DFT results

Experimentally, CsH (Fm-3m) has a band gap of 4.4 eV (at zero pressure). CsH (Cmcm) was studied in DFT-HSE06, where its theoretical least direct gap equals 3.52 eV.
ClF5 (#62) was studied in DFT-r2SCAN, where its density equals 2.51 g/cm³, its energy above competing phases equals -203 meV/atom and its cohesive energy equals 1.61 eV/atom.
Within r2SCANh, Ca2MgMoO6 (P21/c) is found to have a magnetic moment of 0.00 μB/atom.
Within DFT-PBE, Pd2AuHg (Fm-3m) is found to have a volume of 17.3 Å³/atom.
Within derived from HSE06 under pressure (with r2SCAN+rVV10's cells and pressures), KNaSeS (P63mc) is found to have a size of the slope of the HSE06 band gap with the logarithm of the volume of 0.07 eV.
Ba2O6SrTe (#148) was studied in AFQMC on the volume (with the RPA's size correction and r2SCAN's curve), where its volume by AFQMC equals 15.75 Å³ per atom and its bulk modulus by AFQMC equals 112 GPa.
ScWF6 (Fm-3m) was studied in DFT-r2SCAN, where its volume equals 16.8 Å³/atom.
LiPrSn (#216) was studied in DFT-r2SCAN, where its formation energy equals -0.60 eV/atom.